formula, symmetry, system, method, result
SnCdPAs, #160, -0.8% uniaxial strain along [0001], DFT-PBEsol, electronic DOS in a window of about ±0.2 eV centered on the Fermi energy 0.232 states/eV per atom; ⟨v_F⟩ 3.734 10⁵ m/s; E_strain 0.413 meV/atom; longitudinal stress in uniaxial tension (+) or compression (−) -0.587 GPa
Al4Cu2CoIr, #35, +0.75% uniaxial strain along [010], DFT-r2SCAN, electronic DOS in a window of about ±0.2 eV centered on the Fermi energy 0.083 states/eV per atom